Calculated properties

Q: What does PBEsol on HSE06 geometries give for Ga-site Os in GaAs (charge 0, spin 1/2, about C3v symmetry, nucleus: Os with 4 As at 2.38 to 2.40 Å, part of the defect and with the most spin) (remark: transition-metal guests' couplings missed their lab check; sensitive to the k-mesh; the orbital term is left out, and may be large; the isotropic part lacks core polarization)?
A: The b(¹⁸⁹Os) (with A∥ = a + 2b) is 69.2 MHz.